Simulation summary

PBEsol on HSE06 bands gives hole-type charge carriers in 2H-tungsten disulphide a DOS effective mass including valley degeneracy at 300 K of 0.62 m_0, an effective DOS at 300 K of 1.2 ×10¹⁹ per cm³, a S (model, 1e18 cm⁻³, 300 K) of 380 μV/K, a modeled (S²σ)_max at 300 K of 37 μW/(cm K²), a clamped-ion dielectric permittivity ε(∞) of 10.1 and a static relative permittivity of 10.1.

PBEsol on HSE06 bands + SOC predicts that conduction electrons in cadmium diarsenide (CdAs$_2$) [I4$_1$22] has a DOS effective mass including valley degeneracy at 300 K of 0.29 m_0, an effective DOS at 300 K of 0.40 ×10¹⁹ per cm³, a S (model, 1e18 cm⁻³, 300 K) of -340 μV/K, a modeled (S²σ)_max at 300 K of 17 μW/(cm K²), a clamped-ion dielectric permittivity ε(∞) of 13.2 and a static relative permittivity of 19.3.

PBEsol on HSE06 bands gives electrons in hexagonal diamond Si [P63/mmc] (remark: The power factor isn't converged with the carriers' mesh of wavevectors) a DOS effective mass including valley degeneracy at 300 K of 1.0 m_0, an effective DOS at 300 K of 2.6 ×10¹⁹ per cm³, a S (model, 1e18 cm⁻³, 300 K) of -440 μV/K, a modeled (S²σ)_max at 300 K of 74 μW/(cm K²), a clamped-ion dielectric permittivity ε(∞) of 11.9 and a static relative permittivity of 11.9.

PBEsol on HSE06 bands predicts that conduction electrons in anatase titania (remark: The power factor isn't converged with the carriers' mesh of wavevectors) has a DOS effective mass including valley degeneracy at 300 K of 0.87 m_0, an effective DOS at 300 K of 2.1 ×10¹⁹ per cm³, a S (model, 1e18 cm⁻³, 300 K) of -430 μV/K, a modeled (S²σ)_max at 300 K of 17 μW/(cm K²), a clamped-ion dielectric permittivity ε(∞) of 5.40 and a static relative permittivity of 52.6.

PBEsol on HSE06 bands + SOC gives hole-type charge carriers in hexagonal cadmium(II) sulfide a DOS effective mass including valley degeneracy at 300 K of 1.4 m_0, an effective DOS at 300 K of 4.1 ×10¹⁹ per cm³, a S (model, 1e18 cm⁻³, 300 K) of 530 μV/K, a modeled (S²σ)_max at 300 K of 9.4 μW/(cm K²), a clamped-ion dielectric permittivity ε(∞) of 5.30 and a static relative permittivity of 8.8.

PBEsol on HSE06 bands + SOC predicts that conduction electrons in ordered Cd$_{0.5}$Zn$_{0.5}$Te [P$\bar{4}$m2] has a DOS effective mass including valley degeneracy at 300 K of 0.11 m_0, an effective DOS at 300 K of 0.091 ×10¹⁹ per cm³, a S (model, 1e18 cm⁻³, 300 K) of -210 μV/K, a modeled (S²σ)_max at 300 K of 9.3 μW/(cm K²), a clamped-ion dielectric permittivity ε(∞) of 7.30 and a static relative permittivity of 10.1.

PBEsol on HSE06 bands gives conduction electrons in luzonite-type In$_{0.25}$Ga$_{0.75}$P a DOS effective mass including valley degeneracy at 300 K of 0.16 m_0, an effective DOS at 300 K of 0.16 ×10¹⁹ per cm³, a S (model, 1e18 cm⁻³, 300 K) of -210 μV/K, a modeled (S²σ)_max at 300 K of 12 μW/(cm K²), a clamped-ion dielectric permittivity ε(∞) of 9.20 and a static relative permittivity of 11.5.

PBEsol on HSE06 bands + SOC gives hole-type charge carriers in periclase (magnesia) a DOS effective mass including valley degeneracy at 300 K of 3.7 m_0, an effective DOS at 300 K of 18 ×10¹⁹ per cm³, a S (model, 1e18 cm⁻³, 300 K) of 630 μV/K, a modeled (S²σ)_max at 300 K of 16 μW/(cm K²), a clamped-ion dielectric permittivity ε(∞) of 2.90 and a static relative permittivity of 10.0.

PBEsol on HSE06 bands + SOC gives hole-type charge carriers in ferroelectric lithium metatantalate [R3c] a DOS effective mass including valley degeneracy at 300 K of 4.5 m_0, an effective DOS at 300 K of 24 ×10¹⁹ per cm³, a S (model, 1e18 cm⁻³, 300 K) of 640 μV/K, a modeled (S²σ)_max at 300 K of 6.1 μW/(cm K²), a clamped-ion dielectric permittivity ε(∞) of 4.30 and a static relative permittivity of 37.4.

PBEsol on HSE06 bands gives hole-type charge carriers in thortveitite (scandium pyrosilicate) (remark: At their thermal speed the carriers would travel less than 0.5 nm between collisions, so transport in bands, which the calculation assumes, doesn't hold) a DOS effective mass including valley degeneracy at 300 K of 5.6 m_0, an effective DOS at 300 K of 33 ×10¹⁹ per cm³, a S (model, 1e18 cm⁻³, 300 K) of 650 μV/K, a modeled (S²σ)_max at 300 K of 3.3 μW/(cm K²), a clamped-ion dielectric permittivity ε(∞) of 3.10 and a static relative permittivity of 10.2.

PBEsol on HSE06 bands + SOC gives hole-type charge carriers in ordered Ga$_{0.875}$Al$_{0.125}$As [F$\bar{4}$3m] a DOS effective mass including valley degeneracy at 300 K of 0.64 m_0, an effective DOS at 300 K of 1.3 ×10¹⁹ per cm³, a S (model, 1e18 cm⁻³, 300 K) of 390 μV/K, a modeled (S²σ)_max at 300 K of 23 μW/(cm K²), a clamped-ion dielectric permittivity ε(∞) of 10.9 and a static relative permittivity of 12.9.

PBEsol on HSE06 bands + SOC gives hole-type charge carriers in sphalerite-type cadmium(II) telluride a DOS effective mass including valley degeneracy at 300 K of 0.79 m_0, an effective DOS at 300 K of 1.8 ×10¹⁹ per cm³, a S (model, 1e18 cm⁻³, 300 K) of 450 μV/K, a modeled (S²σ)_max at 300 K of 14 μW/(cm K²), a clamped-ion dielectric permittivity ε(∞) of 7.30 and a static relative permittivity of 10.4.

PBEsol on HSE06 bands gives conduction electrons in carbon (C) [Fd$\bar{3}$m] (remark: The power factor isn't converged with the carriers' mesh of wavevectors) a DOS effective mass including valley degeneracy at 300 K of 1.6 m_0, an effective DOS at 300 K of 5.1 ×10¹⁹ per cm³, a S (model, 1e18 cm⁻³, 300 K) of -490 μV/K, a modeled (S²σ)_max at 300 K of 500 μW/(cm K²), a clamped-ion dielectric permittivity ε(∞) of 5.30 and a static relative permittivity of 5.3.

PBEsol on HSE06 bands predicts that holes in CaF2 [Fm-3m] (remark: The power factor isn't converged with the carriers' mesh of wavevectors; At their thermal speed the carriers would travel less than 0.5 nm between collisions, so transport in bands, which the calculation assumes, doesn't hold) has a DOS effective mass including valley degeneracy at 300 K of 7.3 m_0, an effective DOS at 300 K of 49 ×10¹⁹ per cm³, a S (model, 1e18 cm⁻³, 300 K) of 690 μV/K, a modeled (S²σ)_max at 300 K of 6.0 μW/(cm K²), a clamped-ion dielectric permittivity ε(∞) of 2.10 and a static relative permittivity of 8.3.

PBEsol on HSE06 bands gives conduction electrons in ilmenite-type zinc metatitanate (remark: At their thermal speed the carriers would travel less than 0.5 nm between collisions, so transport in bands, which the calculation assumes, doesn't hold) a DOS effective mass including valley degeneracy at 300 K of 13 m_0, an effective DOS at 300 K of 120 ×10¹⁹ per cm³, a S (model, 1e18 cm⁻³, 300 K) of -750 μV/K, a modeled (S²σ)_max at 300 K of 12 μW/(cm K²), a clamped-ion dielectric permittivity ε(∞) of 4.90 and a static relative permittivity of 25.9.

PBEsol on HSE06 bands + SOC gives conduction electrons in chalcopyrite-type ZGP (remark: The power factor isn't converged with the carriers' mesh of wavevectors) a DOS effective mass including valley degeneracy at 300 K of 1.0 m_0, an effective DOS at 300 K of 2.5 ×10¹⁹ per cm³, a S (model, 1e18 cm⁻³, 300 K) of -430 μV/K, a modeled (S²σ)_max at 300 K of 36 μW/(cm K²), a clamped-ion dielectric permittivity ε(∞) of 10.3 and a static relative permittivity of 12.0.